TiN in the amorphous state, without spin polarization, covalent radii sum plus 0.45 Å tolerance for neighbours
functional: r²SCAN
remark: a learned potential made the glass
mean number of Ti neighbours of N: 5.17
mean number of N neighbours of Ti: 5.17
mean number of Ti neighbours of Ti: 10.05